First-principles data

AlGa2Sc2N5 in #12, neutral O_{i}, simulation box of 30 atoms / HSE06 hybrid DFT / calculated maximum gap around the Fermi energy: 2.715 eV / calculated highest occupied to lowest unoccupied eigenvalue gap: 2.715 eV
Ga2ZnRhSc4 in #166, neutral V_{Zn}, 32 atoms per supercell, pure elements as reference / HSE06 hybrid DFT (remark: doubtful: it includes the strain energy of another functional's geometry) / E_f: 1.4 eV
MoTaN in #129, Ag_{Ta}, 1/8 substitution / r2SCAN meta-GGA / lattice parameter along the a axis: 3.108 Å / length of lattice vector c: 7.756 Å / average distance from the impurity site to the 5 nearest atoms: 2.462 Å / change in cell volume per atom: 1.242 %
pentatitanium trisilicide in #140, Ge_{Si} (10-fold site), 1/12 substitution / r2SCAN meta-GGA / density of states N(E) averaged over approximately E_F ± 0.4 eV: 0.995 states/eV per atom
InMgCa in #129, Sn_{Mg}, 1/16 substitution / r2SCAN meta-GGA / lattice parameter along the a axis: 4.558 Å / length of lattice vector c: 8.077 Å / average distance from the impurity site to the 8 nearest atoms: 3.138 Å / change in cell volume per atom: 0.136 %
Ti3Pt in Pm-3n, Ag substituting for Ti, 1 in 24 / PET-OMAD-S (machine-learned potential) / substitution energy: 1.0 eV
SrPdNiAl5 in Imm2 / DFT (PBEsol) / density of states N(E) averaged over approximately E_F ± 0.2 eV: 0.336 states/eV per atom / shear modulus (VRH average): 50.93 GPa / isotropic Young's modulus in the Voigt–Reuss–Hill (VRH) scheme: 127.0 GPa / ν (Hill average): 0.247 / longitudinal sound velocity v_l (polycrystalline): 5.804 km/s / transverse sound velocity v_t of the polycrystalline aggregate: 3.365 km/s
(100)-oriented Ti3WC4 surface in #139, 10.7 Å thin film / r2SCAN meta-GGA / work function: 3.8 eV
YbFe4Ge2 in P42/mnm, (100) surface, 7.1 Å film / HSE06 hybrid DFT (remark: doubtful) / work function: 4.5 eV
RuBiAs in P21/c, (010) surface, 9.7 Å film / r2SCAN meta-GGA / work function: 4.5 eV
V3Fe in P4/mmm / r2SCAN meta-GGA / calculated band gap E_g: 0.0 eV
V2Hg2O7 in #12 / r2SCAN meta-GGA / median of the energy distribution of optical transitions: 5.648 eV
(010)-oriented CaP4 surface in #14, 10.3 Å thin film / DFT (PBEsol) / surface energy σ: 0.8 J m⁻²
Fr2ScInCl6 in Fm-3m, neutral Sc interstitial, 30-atom cell / r2SCAN meta-GGA / total spin magnetic moment of the cell: 3 μ_B / max. atomic spin moment m_s: 1.004 μ_B
Ta2NbFe8Ga in P3m1, neutral Ta vacancy (next to 12 Fe, 3 Ga and 1 Nb), 36-atom cell / TASK (remark: doubtful) / density of states N(E) averaged over approximately E_F ± 0.4 eV: 0.851 states/eV per atom / spin polarization around the Fermi energy: -9.71 % / max. atomic spin moment m_s: 2.677 μ_B
(11-20)-oriented Al2Sc surface in #191, 11.1 Å thin film / DFT-LDA / calculated band gap E_g: 0.0 eV; vs experimental value: bulk Al2Sc (C15 (Cu2Mg type), Fd-3m): band gap 0 eV (a metal, no gap)
Ti3Hf4C2N5 in #160, P_{N} (site 2 of 5), with 20% phosphorus / r2SCAN meta-GGA / lattice parameter along the a axis: 3.207 Å / length of lattice vector c: 55.58 Å / average distance from the impurity site to the 6 nearest atoms: 2.598 Å / change in cell volume per atom: 7.312 %
Bi2S2Se, neutral V_{Bi} in a sheet, simulation box of 35 atoms / HSE06 hybrid DFT (remark: doubtful) / work function: 6.8 eV
(100)-oriented Ga2Nb2Hf surface in #127, 7.0 Å thin film / HSE06 hybrid DFT (remark: doubtful: it includes the strain energy of another functional's geometry) / surface energy σ: 2.7 J m⁻²
CdPb4S5 in #71, neutral Pb_{i}, 30 atoms per supercell, pure elements as reference / r2SCAN meta-GGA / E_f: 2.2 eV
(100)-oriented HfNi2Ge2 surface in #139, 7.6 Å thin film / r2SCAN meta-GGA / calculated band gap E_g: 0.0 eV
VPd in P4/nmm, (100) surface, 9.2 Å film / PBEsol+SOC (remark: doubtful: it includes the strain energy of another functional's geometry) / surface energy σ: 2.4 J m⁻²
(11-20)-oriented tungsten diboride surface in #166, 4.5 Å thin film / HSE06 hybrid DFT / work function: 5.1 eV
V2Mo2S3Te5 in #156, neutral antisite vanadium on the Te sublattice (site 5 of 5), 36 atoms per supercell, pure elements as reference / rVV10 / E_f: 1.7 eV